Calculated properties

substitutional hydrogen on an oxygen site, H_O, in amorphous indium silicon zinc oxide (In:Si:Zn = 3:1:2), -1 charge state, H–Zn bond lengths 1.55 Å and 1.98 Å, shortest H···O distance 2.59 Å
functional: r²SCAN
remark: a learned potential made the glass; this method's wavenumbers just missed their lab check
highest harmonic wavenumber of H: 1793 cm-1
Bader charge of H: -0.40 e

interstitial H in amorphous In2O3 (in cells of 150 atoms), -1 charge state, H–In bond lengths 1.82 Å and 2.25 Å, shortest H···O distance 2.46 Å
functional: r²SCAN
remark: a learned potential made the glass; this method's wavenumbers just missed their lab check
highest harmonic wavenumber of H: 1523 cm-1
Bader charge of H: -0.44 e